Simulation summary

[AMSET (on HSE06's bands)] orthorhombic BeGeN2 (space group Pna2_1): mobility of electrons in the photodiode = 854.6 cm²/(V s), mobility of holes in the photodiode = 129.6 cm²/(V s)
[AMSET (on r²SCAN's bands)] α-B2O3 (space group P3_121), wavelength: 248, thickness: 2000, diameter: 50, bias: 3, gap: HSE06, bands: semilocal, hole mobility: 0.31 (remark: with an input set by hand): mobility of electrons in the photodiode = 12.7 cm²/(V s)
[AMSET (on r²SCAN's bands)] cubic AlF3 (space group Pm-3m): mobility of electrons in the photodiode = 51.7 cm²/(V s), mobility of holes in the photodiode = 5.1 cm²/(V s)
[AMSET (on r²SCAN's bands)] Mg5Se4S (space group Immm): mobility of electrons in the photodiode = 74.8 cm²/(V s), mobility of holes in the photodiode = 18.1 cm²/(V s)